Simulation summary

| Formula | Case | Method | Remark | Result |
|---|---|---|---|---|
| amorphous Al2O3 with 7.2 OH per nm² | reaction C3H7O* + H2 → iPrOH + H* at a full inhibitor layer of isopropanol (bound by iPrOH + OH* → C3H7O* + H2O; 3.6 per nm²), 1.11 nm² cell, gas at 10 Pa | transition-state theory on rev-vdW-DF2//r2SCAN+rVV10 | r2SCAN+rVV10 missed its lab check on layers' densities and losses; one patch of a glass that a learned potential made; the slab has a lower form | Arrhenius activation energy of the reaction from the adsorbed state at 250 °C 1.59 eV; log k (base 10, k in s⁻¹) for the surface reaction from the adsorbed state at 250 °C -3.6; log10 of the reverse rate constant in s⁻¹ at 250 °C 12.9; EA (Arrhenius) for volatile product desorption at 250 °C 0.74 eV; log10(k_des/s⁻¹) of the gaseous product at 250 °C 10.9; log10 of the reaction probability at 250 °C -19.7 |
| pristine W(110) | reaction SiMe2(NMe2)2 → C6H17N2Si* + H* (by C-H scission; SiMe2(NMe2)2 = bis(dimethylamino)dimethylsilane), supercell area 1.13 nm², p_gas = 10 Pa | transition-state theory on optB88-vdW//r2SCAN+rVV10 | r2SCAN+rVV10 missed its lab check on sticking probabilities; with estimated vibrations | Arrhenius activation energy of the reaction from the adsorbed state at 250 °C 0.23 eV; log k (base 10, k in s⁻¹) for the surface reaction from the adsorbed state at 250 °C 10.2; log10 of the reverse rate constant in s⁻¹ at 250 °C 5.6; log10 of the reaction probability at 250 °C 0.0 |
| amorphous HfO₂ with 6.7×10¹⁴ OH/cm² | reaction O-H* + MoCl5 → O-MoCl4* + HCl, supercell area 1.19 nm², p_gas = 10 Pa | transition-state theory on optB88-vdW//r2SCAN+rVV10 | r2SCAN+rVV10 missed its lab check on sticking probabilities; includes a rearrangement of the surface; one patch of a glass that a learned potential made; the saddle may be that of another motion; with estimated vibrations | Arrhenius activation energy of the reaction from the adsorbed state at 250 °C 0.77 eV; log k (base 10, k in s⁻¹) for the surface reaction from the adsorbed state at 250 °C 4.6 |
| amorphous SiO₂ with 4.1×10¹⁴ OH/cm² | reaction [C2F3O2]* + Ru(tmm)(CO)3 → [C2F3O2]Ru(tmm)(CO)2* + CO (Ru(tmm)(CO)3 = tricarbonyl(trimethylenemethane)ruthenium) at a full inhibitor layer of CF3COOH (bound by CF3COOH + OH* → C2O2F3* + H2O; 3.4 per nm²), less one molecule per cell,, supercell area 1.45 nm², p_gas = 10 Pa | transition-state theory on optB88-vdW//r2SCAN+rVV10 | not checked against measurements; an unconfirmed saddle; one patch of a glass that a learned potential made; the slab has a lower form; with estimated vibrations | Arrhenius activation energy of the reaction from the adsorbed state at 250 °C 1.65 eV; log k (base 10, k in s⁻¹) for the surface reaction from the adsorbed state at 250 °C -4.0; log10 of the reverse rate constant in s⁻¹ at 250 °C 11.5; log10 of the reaction probability at 250 °C -14.9 |
| a-Si₃N₄ with 4.3 NH₂/nm² and 4.3 NH/nm² | reaction N-H* + RuCp2 → N-Ru(C5H5)* + CpH (RuCp2 = bis(cyclopentadienyl)ruthenium) at a full inhibitor layer of acetic acid (bound by AcOH + NH2* → C2H3O2* + NH3; 4.3 per nm²), supercell area 1.16 nm², p_gas = 10 Pa | transition-state theory on optB88-vdW//r2SCAN+rVV10 | not checked against measurements; its edge-sharing tetrahedra may be unusually reactive; one patch of a glass that a learned potential made; the slab has a lower form; with estimated vibrations | Arrhenius activation energy of the reaction from the adsorbed state at 250 °C 3.19 eV; log k (base 10, k in s⁻¹) for the surface reaction from the adsorbed state at 250 °C -19.0; log10 of the reverse rate constant in s⁻¹ at 250 °C 4.3; EA (Arrhenius) for volatile product desorption at 250 °C 1.13 eV; log10(k_des/s⁻¹) of the gaseous product at 250 °C 7.4; log10 of the reaction probability at 250 °C -27.4 |
| Ru(0001), with a full layer of H in fcc hollows | reaction aniline → NHPh* + H* (by N-H scission), 1.01 nm² cell, gas at 10 Pa | transition-state theory on r2SCAN+rVV10 | this method missed its lab check on sticking probabilities | Arrhenius activation energy of the reaction from the adsorbed state at 250 °C 1.84 eV; log10 of the first-order pre-exponential factor for reaction of the adsorbed species in s⁻¹ at 250 °C 12.3; log k (base 10, k in s⁻¹) for the surface reaction from the adsorbed state at 250 °C -5.4; log10 of the reverse rate constant in s⁻¹ at 250 °C 12.1; log10 of the reaction probability at 250 °C -15.3 |
| bare TiN(100) | reaction RuCp2 → C10H9Ru* + H* (by C-H scission, on the surface's metal atoms; RuCp2 = bis(cyclopentadienyl)ruthenium) at a full inhibitor layer of aniline (bound by aniline → C6H6N* + ½ H2; 4.5 per nm²), 1.78 nm² cell, gas at 10 Pa | transition-state theory on rev-vdW-DF2//r2SCAN+rVV10 | not checked against measurements; from a constrained structure, not a true saddle; its electronic state is in doubt; with estimated vibrations | Arrhenius activation energy of the reaction from the adsorbed state at 250 °C 3.73 eV; log k (base 10, k in s⁻¹) for the surface reaction from the adsorbed state at 250 °C -23.2 |